{"compound": "W on Ga's site with added H near the interface of amorphous Al2O3 on amorphous InGa3Zn2O8", "system": "0.6 Å into the amorphous InGa3Zn2O8 from interface 1", "method": "r2SCAN", "remark": "one site in one model; includes a wider rearrangement of the stack; the passivant doesn't stay bonded at the defect; an unsure charge correction; not checked against measurements", "binding energy (positive if bound) relative to interstitial H 5.5 Å into the amorphous InGa3Zn2O8 (Fermi level at the VBM of amorphous InGa3Zn2O8) [eV]": 1.49, "binding energy (positive if bound) relative to interstitial H 5.5 Å into the amorphous InGa3Zn2O8 (Fermi level at the CBM of amorphous InGa3Zn2O8) [eV]": 1.49}